Simulation summary

Calculations on Rb2NaNiF6 (I4/mmm) with r2SCAN+U shifted to the HSE06 gap yield a long-wavelength birefringence of 0.076 and a birefringence at a wavelength of 589 nm of 0.083.

Calculations on tetragonal Cs2AgF6 (I4/mmm) with r2SCAN shifted to the HSE06 gap yield a long-wavelength birefringence of 0.041, a birefringence at a wavelength of 589 nm of 0.093 and an optical absorption edge at 1 μm⁻¹ (direct transitions only) of 2.51 eV.

Calculations on perovskite ErVO3 with r2SCAN+U shifted to the HSE06 gap yield a long-wavelength birefringence of 0.080, a birefringence at a wavelength of 589 nm of 0.144 and an optical absorption edge at 1 μm⁻¹ (direct transitions only) of 2.47 eV.

Calculations on Rb2BiF6 (P21/c) with r2SCAN shifted to the HSE06 gap yield a long-wavelength birefringence of 0.011, a birefringence at a wavelength of 589 nm of 0.043 and an optical absorption edge at 1 μm⁻¹ (direct transitions only) of 1.59 eV.